| Compound | System | Functional | Remark | Result |
|---|---|---|---|---|
| insertion IrCl(CO)3(g) + SiH2(g) → Ir(SiH2Cl)(CO)3(g) | - | ωB97X-D3(BJ) | - | Hirshfeld atomic charge q(Ir) in the product -0.09 e; Hirshfeld atomic charge q(Si) in the product 0.19 e |
| the reaction SiI2CH2CHCH2* → SiICH2CHCH2* + I* on Ni/Si-terminated NiSi(111) | - | rev-vdW-DF2 | this method missed its lab check | activation energy from the adsorbed reactant 0.10 eV |
| Si | Ge(Si)-N(i) pair, charge 0, spin 1/2, about Cs symmetry, nucleus: Si with 1 N at 1.77 Å and 4 Si at 2.33 to 2.66 Å, 2.66 Å from the atom with the most spin | PBEsol on HSE06 geometries | rough, as it's sensitive to the k-mesh; the isotropic part lacks core polarization | isotropic hyperfine interaction with the ²⁹Si nucleus -25.7 MHz; A_dip(²⁹Si) (A∥ = A_iso + 2A_dip) -1.13 MHz |
| gas-phase dissociative ionization e⁻ + SnMe3(NH2) → SnMe2(NH2) + CH3⁺ + 2 e⁻ | - | r2SCAN-D4//ωB97X-D3(BJ) | not checked against measurements | thermodynamic threshold (T = 0 K) 12.69 eV |
| F⁻ attack in aqueous solution that breaks the Si–Si bond of Si(OH)2-Si on a (100)-type edge of a ten-atom silicon cage passivated with hydrogen | associative attack at 1 molar etchant, with 3 more water molecules included explicitly | ωB97M-V/C-PCM//B3LYP-D4 | this method missed its lab check; the change with temperature is unreliable | decadic logarithm of the Eyring–Polanyi rate per bond in s⁻¹ at 80 °C with etchant at 1 mol dm⁻³ 6.3 |
| CH3CHCH* → CH3CHC* + H* on the Al-terminated θ-CuAl2(001) surface | - | RPBE//rev-vdW-DF2 | - | activation energy from the adsorbed reactant 1.17 eV |
| a-Ta2O5 with a surface OH coverage of 4.7 per nm² | reaction C5H13O3Si* + H* → C5H14O3Si at a full inhibitor layer of trimethoxy(propyl)silane (bound by Si(nPr)(OMe)3 + H* → SiC5H13O2* + CH4O; 1.6 per nm²), supercell area of 1.27 nm² | transition-state theory on HSE06-D3(BJ)//r2SCAN+rVV10 | r2SCAN+rVV10 missed its lab check on layers' densities and losses; a higher saddle may lie on the way; one patch of a glass that a learned potential made; other bonds change too; the slab has a lower form | Arrhenius activation energy in the forward direction at 250 °C 1.53 eV; log10 k_fwd (k_fwd in s⁻¹) at 250 °C -2.5; log10(k_rev/s⁻¹) at 250 °C 3.0 |
| aqueous-phase ligand exchange equilibrium [Ru(C3H4N2)(H2O)5]³⁺ + C3H4N2 ⇄ [Ru(C3H4N2)2(H2O)4]³⁺ + H2O | ligand, in any protonation state: imidazole | r2SCAN-D4/SMD//B3LYP-D4 with 12 explicit outer waters | the same calculation in ωB97M-V/SMD missed its lab check; the method's mean absolute error on like measurements is 1.9 log units | log stability constant (log₁₀ K) at 25 °C 9.3 |